Computed values

gas-phase protolysis Rh(EtCp)(chd) + HI → Rh(chd)I + EtCpH, EtCpH: 1-ethylcyclopentadiene, chd: 1,3-cyclohexadiene; ωB97X-D3(BJ); ΔS‡(298 K, 1 bar) relative to separated reactants on the singlet surface -151.9 J/(mol K); zero-point vibrational energy contribution to the enthalpy of activation from separated reactants along the singlet path 0.3 kJ mol⁻¹
ligand redistribution GaF₃(g) + SiH(CH₃)₃(g) → GaHF₂(g) + SiF(CH₃)₃(g); ωB97X-D3(BJ); ΔS‡(298 K, 1 bar) relative to separated reactants on the singlet surface -162.5 J/(mol K); zero-point vibrational energy contribution to the enthalpy of activation from separated reactants along the singlet path 2.9 kJ mol⁻¹
gas-phase silyl group transfer between MoO₂Br₂ and Si₂Cl₆ producing MoO₂(SiCl₃)Br and SiBrCl₃; ωB97X-D3(BJ); ΔS‡(298 K, 1 bar) relative to separated reactants on the singlet surface -201.1 J/(mol K); zero-point vibrational energy contribution to the enthalpy of activation from separated reactants along the singlet path 1.9 kJ mol⁻¹
gas-phase protolysis Pt(CH3)2Cp(OH) + H2O → Pt(CH3)Cp(OH)2 + CH4; ωB97X-D3(BJ); ΔS‡(298 K, 1 bar) relative to separated reactants on the singlet surface -160.1 J/(mol K); zero-point vibrational energy contribution to the enthalpy of activation from separated reactants along the singlet path -2.9 kJ mol⁻¹
Rh(CH₂CHCH₂)(CO)₂ + HBr → RhH(CH₂CHCH₂)Br(CO)₂ (gas phase, oxidative addition); ωB97X-D3(BJ); ΔS‡(298 K, 1 bar) relative to separated reactants on the singlet surface -145.7 J/(mol K); zero-point vibrational energy contribution to the enthalpy of activation from separated reactants along the singlet path 1.9 kJ mol⁻¹
protonolysis channel of the gas-phase HfI₄ + CH₃C(O)OH reaction leading to Hf(CH₃C(O)O)I3 + HI; ωB97X-D3(BJ); ΔS‡(298 K, 1 bar) relative to separated reactants on the singlet surface -166.2 J/(mol K); zero-point vibrational energy contribution to the enthalpy of activation from separated reactants along the singlet path -14.4 kJ mol⁻¹
gas-phase conversion of MoO₂Br₂ to MoO₂(PH₂)Br via protonolysis by PH₃ with release of HBr; ωB97X-D3(BJ); ΔS‡(298 K, 1 bar) relative to separated reactants on the singlet surface -142.3 J/(mol K); zero-point vibrational energy contribution to the enthalpy of activation from separated reactants along the singlet path -2.5 kJ mol⁻¹
gas-phase proton-transfer ligand exchange between SiH₃N(CH₃)₂ and CH₃CH₂OH forming SiH₂(N(CH₃)₂)(OCH₂CH₃) + H₂; ωB97X-D3(BJ); ΔS‡(298 K, 1 bar) relative to separated reactants on the singlet surface -176.9 J/(mol K); zero-point vibrational energy contribution to the enthalpy of activation from separated reactants along the singlet path -3.1 kJ mol⁻¹
gas-phase abstraction Cu(hfac)(vtms) + CH3 → Cu(Si(CH2)(CH3)2(CHCH2))(hfac) + CH4, hfac: hexafluoroacetylacetonate, vtms: vinyltrimethylsilane, SiC5H12; ωB97X-D3(BJ); entropy of the doublet transition state relative to the separated reactants at 298 K and 1 bar -151.0 J/(mol K); change in zero-point energy on going from the free reactants to the doublet transition state -1.4 kJ mol⁻¹
gas-phase abstraction Rh(EtCp)(chd) + Br → Rh(cyclo[C(CHCH3)CHCHCHCH])(chd) + HBr, chd: 1,3-cyclohexadiene; ωB97X-D3(BJ); entropy of the doublet transition state relative to the separated reactants at 298 K and 1 bar -119.9 J/(mol K); change in zero-point energy on going from the free reactants to the doublet transition state -19.4 kJ mol⁻¹
gas-phase conversion of Mo(CH₃O)F₅ to Mo(CH₃O)₂F₄ via protonolysis by CH₃OH with release of HF; ωB97X-D3(BJ); ΔS‡(298 K, 1 bar) relative to separated reactants on the singlet surface -189.7 J/(mol K); zero-point vibrational energy contribution to the enthalpy of activation from separated reactants along the singlet path 1.6 kJ mol⁻¹
Rh(CH₂CHCH₂)(CO)₂ + N₂H₄ → Rh(CH₂CHCH₂)(NH₂)₂(CO)₂ (gas phase, oxidative addition); ωB97X-D3(BJ) (remark: spin-contaminated); ΔS‡(298 K, 1 bar) relative to separated reactants on the singlet surface -167.3 J/(mol K); zero-point vibrational energy contribution to the enthalpy of activation from separated reactants along the singlet path -3.4 kJ mol⁻¹